Q: What does DFT-HSE06 give for diffusion of interstitial antimony in zinc-blende boron arsenide (+1 charge state) (remark: this method missed its lab check)?
A: The 3D migration barrier is 3.21 eV.

Q: What does DFT-r2SCAN give for diffusion of interstitial nitrogen in zinc-blende ZnSe (+1 charge state, unpaired electrons: 2) (remark: If the spin changes on the way, to 0 unpaired electrons, the barrier in r2SCAN could be as low as 0.99 eV; If the spin changes on the way, to 0 unpaired electrons, the barrier in HSE06 could be as low as 1.06 eV; In r2SCAN, in the smaller cell, this record's own spin lies at only 0.99 eV at the highest saddle of the path with 0 unpaired electrons)?
A: The 3D migration barrier is 1.31 eV.